{"formula": "Al3Pd4MgSr2", "sg": "P-4m2, tetragonal", "xc": "DFT (r2SCAN)", "rigidity modulus [GPa]": 24.0, "modulus of elasticity in tension [GPa]": 65.4, "Poisson's ratio (μ)": 0.36, "density ρ [g cm⁻³]": 5.71, "bulk modulus B [GPa]": 78.6, "elastic anisotropy index Aᵁ": 0.44}
{"formula": "CaKP3O9", "sg": "Pnma, orthorhombic", "xc": "DFT (r2SCAN)", "b-axis hole effective mass [mₑ]": 4.3, "hole effective mass along c [mₑ]": 46}